DFT results

With r²SCAN, we obtain for Li<sub>2</sub>SbSe<sub>3</sub> (space group C2/m, No. 12) a resistivity × MFP, worst axis of 46.1 ×10⁻¹⁶ Ω m².
With r²SCAN, we obtain for Y<sub>2</sub>Zn<sub>3</sub>Ge<sub>4</sub> (space group Cmce, No. 64) a resistivity × MFP, worst axis of 39.8 ×10⁻¹⁶ Ω m².